DFT results

Within hybrid DFT (HSE06), LaAu (space group Pnma) (remark: doubtful: it includes the strain energy of another functional's geometry) is found to have a ΔEf of -0.84 eV per atom.
Within DFT (r2SCAN), HfPdNiAl (space group P-6m2) is found to have a ΔEf of -0.74 eV per atom.
tantalum antimonide (Ta5Sb) (space group Cmmm) was studied in WC (remark: doubtful: it includes the strain energy of another functional's geometry), where its ΔEf equals -0.04 eV per atom.
Within DFT-PBEsol, Bi6O8S (space group R-3) is found to have a ΔEf of -1.17 eV per atom.
Within PET-OMat-S (machine-learned potential), titanium zirconium chromium nitride (TiZr2CrN4) (space group R3m) is found to have a ΔEf of -1.43 eV per atom.
Within PET-OMat-S (machine-learned potential), Cd3HgSeTe3 (space group P3m1) is found to have a ΔEf of -0.41 eV per atom.
strontium copper gold antimonide (Sr4CuAuSb2) (space group P4/mmm) was studied in DFT-PBEsol, where its ΔEf equals -0.73 eV per atom.
Within DFT (r2SCAN), Pb4SSeTe2 (space group Imma) (Imma-type order, 46% pairs of dissimilar atoms) is found to have a ΔEf of -0.58 eV per atom.
Within optB88-vdW, hafnium titanium vanadium silicide (HfTiV2Si4) (space group Pmmm) (remark: doubtful: it includes the strain energy of another functional's geometry) is found to have a ΔEf of -0.26 eV per atom.
Within DFT (r2SCAN), Rb2NiBr5 (space group I4mm) is found to have a ΔEf of -1.36 eV per atom.
ordered Si0.125Ge0.875P2 (space group R-3) was studied in DFT (r2SCAN) (remark: doubtful), where its ΔEf equals 0.06 eV per atom.
Ti3Ag2Al intermetallic (space group P4/mmm) was studied in hybrid DFT (HSE06), where its ΔEf equals -0.03 eV per atom.
Hg3Zn3SSe5 (space group P3m1) was studied in GAM, where its ΔEf equals -0.26 eV per atom.
Within PET-OMat-S (machine-learned potential), WZrSiGe3 (space group C2) is found to have a ΔEf of -0.24 eV per atom.
HfZr5C3N3 (space group Cm) was studied in PET-MAD-S 1.6 (machine-learned potential), where its ΔEf equals -1.43 eV per atom.
karelianite (vanadium sesquioxide) was studied in AM05 (remark: doubtful: it includes the strain energy of another functional's geometry), where its ΔEf equals -2.30 eV per atom. Experiment gives it a formation enthalpy of -290 kcal/mol (298 K).